Simulation summary

optB88-vdW on rev-vdW-DF2 geometries predicts that an ordered monolayer of the alkyne C6H10 (R-C≡CH → RCC* + ½ H2, R = butyl) on bare (100)-oriented TiN surface (3.2 molecules per nm², 2 per cell) (remark: this kind of calculation missed its lab check; such changes were mostly too negative; noisy by about 0.05 eV) has a change in work function on coating of 0.78 eV.
optB88-vdW on rev-vdW-DF2 geometries predicts that an ordered monolayer of the amine C12H27N (R-NH2 → RNH2*, R = dodecyl) on pristine anatase TiO2(101) (3.45 molecules per nm², 2 per cell) (remark: this kind of calculation missed its lab check; such changes were mostly too negative) has a change in work function on coating (the step in the vacuum level, with no band bending) of -2.27 eV.
rev-vdW-DF2 predicts that an ordered monolayer of the sulfonic acid C12H26O3S (R-SO3H → RSO3* + H*, R = dodecyl, H* on a surface anion) on bare monoclinic HfO2(001) (2.53 molecules per nm², 2 per cell) (remark: this kind of calculation missed its lab check; such changes were mostly too negative; includes a rearrangement of the surface) has a change in work function on coating (the step in the vacuum level, with no band bending) of -1.35 eV.
rev-vdW-DF2 gives an ordered monolayer of the alkyne C6H10 (R-C≡CH → RCC* + ½ H2, R = butyl) on bare Cu(111) substrate (5.21 molecules per nm², 2 per cell) (remark: this kind of calculation missed its lab check; such changes were mostly too negative) a change in work function on coating of -2.02 eV.
BEEF-vdW on rev-vdW-DF2 geometries gives an ordered monolayer of the phosphonic acid C4H11O3P (R-PO(OH)2 → RPO3H* + ½ H2, R = butyl) on bare W(110) (4.04 molecules per nm², 2 per cell) (remark: this kind of calculation missed its lab check; such changes were mostly too negative) a change in work function on coating of -2.85 eV.
BEEF-vdW on rev-vdW-DF2 geometries gives an ordered monolayer of the thiol C10H5F17S (R-SH → RS* + ½ H2, R = 1H,1H,2H,2H-perfluorodecyl) on bare Mo(110) (2.86 molecules per nm², 1 per cell) (remark: this kind of calculation missed its lab check; such changes were mostly too negative) a change in work function on coating of -0.03 eV.
rev-vdW-DF2 predicts that an ordered monolayer of the thiol C2H6S (R-SH → RS* + ½ H2, R = ethyl) on bare Ag(111) substrate (3.97 molecules per nm², 2 per cell) (remark: this kind of calculation missed its lab check; without the metal adatoms that real thiolates bind; such changes were mostly too negative) has a change in work function on coating of -0.61 eV.
rev-vdW-DF2 gives an ordered monolayer of the carboxylic acid C7H6O2 (R-COOH → RCOO* + H*, R = phenyl, H* on a surface anion) on adsorbate-free α-Al2O3(0001) (3.41 molecules per nm², 2 per cell) (remark: this kind of calculation missed its lab check; such changes were mostly too negative) a change in work function on coating (the step in the vacuum level, with no band bending) of -1.26 eV.
optB88-vdW on rev-vdW-DF2 geometries predicts that an ordered monolayer of the amine C12H27N (R-NH2 → RNH2*, R = dodecyl) on bare (111)-oriented Cu2O surface (4.84 molecules per nm², 3 per cell) (remark: this kind of calculation missed its lab check; such changes were mostly too negative; a non-stoichiometric surface may be more stable; not every molecule is bonded to the surface; includes a rearrangement of the surface) has a change in work function on coating (the step in the vacuum level, with no band bending) of -2.42 eV.
BEEF-vdW on rev-vdW-DF2 geometries gives an ordered monolayer of the thiol C12H26S (R-SH → RS* + ½ H2, R = dodecyl) on bare Pt(111) substrate (4.28 molecules per nm², 2 per cell) (remark: this kind of calculation missed its lab check; such changes were mostly too negative) a change in work function on coating of -2.04 eV.